Ta3NbAs2P2 in Cm, no. 8 by r²SCAN => ΔE_f -0.86 eV atom⁻¹
ScBi3Se4Cl4 in Cm by rVV10 => average volume per atom 29.3 Å3/atom
SrPtTeO6 in P312, no. 149, -4.5% isotropic strain within the (0001) plane by r²SCAN => strain energy 52.01 meV/atom, half-trace of the in-plane stress tensor (compression negative) -13.24 GPa
Ti2Pt2GePb in R3m, no. 160 by LDA (remark: doubtful) => relative permittivity ε_r (electronic contribution, averaged over directions) 21.72, n_∞ (orientational average) 4.661
Ge6SiC in R3m by r²SCAN => electronic density of states near the Fermi level (within about 0.2 eV) 0.059 states/eV per atom
InGa3PSb3 in P3m1, no. 156, +2% strain along the [0001] axis, no transverse cell relaxation by GAM (remark: without LO-TO splitting) => top zone-centre optical mode 302 cm⁻¹
BaHf2As2 in I4/mmm by r²SCAN+SOC => ΔE_f -0.98 eV atom⁻¹
Mg2CdZn2Se5 in R3m, no. 160, (0001)-plane biaxial strain: +1.5%, cell clamped out of plane by GW (G0W0 from r²SCAN) => computed energy band gap 2.37 eV
In3Al2P2As3 in R3m by EV93 => effective mass of electrons 0.10 m_0
ZnCo3Al2 in P4/mmm, no. 123 by GGA-PBEsol => lowest zone-center optical phonon frequency (negative if imaginary) 158.8 cm⁻¹, phonon-limited basal-plane resistivity at 300 K 4.680 μΩ·cm, ρ_ph(300 K) along c 6.664 μΩ·cm, electron-phonon coupling parameter 0.063, average distance an electron travels between collisions at 300 K 32.06 nm
SnSi7 in P3m1, no. 156 by PET-MAD-S 1.6 (machine-learned potential) => average volume per atom 21.8 Å3/atom
ZrRu2Si in Fm-3m, -2% uniaxial strain along [001] by BLYP => computed energy band gap 0.00 eV
Rb4SeTe in R-3m, no. 166, -1.2% isotropic strain within the (11-20) plane by vdW-DF3-opt1 => strain energy 0.946 meV/atom, half-trace of the in-plane stress tensor (compression negative) -0.276 GPa
BeCN2 in I-42d, no. 122, at 12 GPa by GGA-PBEsol => lowest zone-center optical phonon frequency (negative if imaginary) 114.1 cm⁻¹, κ_l,avg (300 K) 30.61 W/m-K, κ_L (⊥ c, 300 K) 23.88 W/m-K, c-axis lattice thermal conductivity at 300 K 44.07 W/m-K, average lattice thermal conductivity of the isotopically pure crystal at 300 K 30.68 W/m-K
KAgAu2Se2 in C2/m by r²SCAN => theoretical density 6.708 g/cm³, average nearest-neighbor distance 2.632 angstrom, unit cell dimension a 9.849 angstrom, unit cell dimension b 6.273 angstrom, unit-cell parameter c 5.610 angstrom, conventional-cell β 93.38 degrees
Ba3NF3 in P21/m, no. 11 by HISS+SOC => computed energy band gap 2.63 eV
PbCd3Se4 in I-42m, no. 121 by DSH => computed energy band gap 2.12 eV
K2Li2Cd2Se3S in C2, no. 5, same cell size and shape as Rb2Li2Cd2Se3S by r²SCAN (remark: without LO-TO splitting) => top zone-centre optical mode 342 cm⁻¹
Sc3AuGa3Si2 in P-62m, no. 189 by PET-OMat-S (machine-learned potential) => lowest zone-center optical phonon frequency (negative if imaginary) 61.30 cm⁻¹
Zr4AlB7 in P-6m2, no. 187 by r²SCAN+D3(BJ)-ATM => electronic density of states near the Fermi level (within about 0.4 eV) 0.110 states/eV per atom
W3TiN4 in P3m1 by GGA-PBEsol => ΔE_f -0.52 eV atom⁻¹
KCd2GaSe4 in I-4, no. 82 by LDA (remark: doubtful: it includes the strain energy of another functional's geometry) => ΔE_f -0.59 eV atom⁻¹
CrS in P63/mmc by LDA (VWN) (remark: not the ground state) => electronic density of states near the Fermi level (within about 0.2 eV) 0.752 states/eV per atom, spin polarization near E_F 39.41 %, largest on-site spin moment 3.235 μB [experimental value: CrS (C2/c): ordered moment 3.4 μB (for Cr, 77 K)]
Cu2ZnGeSe3Te in Cm, no. 8 by HSE => ΔE_f -0.43 eV atom⁻¹
YScN2 in Pmmn, no. 59, +1.5% isotropic strain within the (001) plane by r²SCAN => longest Sc–X distance (X = first-shell neighbor) 2.404 angstrom, lattice strain Δd/d_0 of the (001) planes -0.672 %
MgIn2SeS3 in P1, +3.6% uniaxial strain along [100] by r²SCAN+D4 => strain energy 2.447 meV/atom, stress along the uniaxial loading direction (positive for tension) 0.883 GPa
W3Ti in Pm-3n, no. 223 by HSE (remark: doubtful: it includes the strain energy of another functional's geometry) => ΔE_f 0.13 eV atom⁻¹
Rb2P3N3 in Fmmm, no. 69 by r²SCAN => max. Γ phonon freq. (computed cell) 1405 cm⁻¹
FeCu2Ga4 in I4/mmm, no. 139 by PBEsol+SOC => electronic density of states near the Fermi level (within about 0.2 eV) 0.463 states/eV per atom
tetragonal Heusler Rh2CoSb by LDA => average volume per atom 14.0 Å3/atom
YAgF4 in P4/mmm by LDA => ΔE_f -3.23 eV atom⁻¹
In4Al3NP6 in R3m, no. 160, same cell size and shape as Ga4Al3NP6 by HSE => computed direct band gap 0.589 eV